DFT (r2SCAN) gives Ba₃In₂O₆ (I4/mmm) an enthalpy of formation of -2.41 eV atom⁻¹.
PBE+D3(BJ) predicts that MoReS4 (P-3m1) has an enthalpy of formation of -0.69 eV atom⁻¹.
SevenNet-0 (machine-learned potential) predicts that Sb₂Hf₂O₇ (Fd3̄m) has an enthalpy of formation of -2.38 eV atom⁻¹.
PET-OMat-S (machine-learned potential) gives ordered Hf₀.₄Ti₀.₆N (Immm) an enthalpy of formation of -1.78 eV atom⁻¹.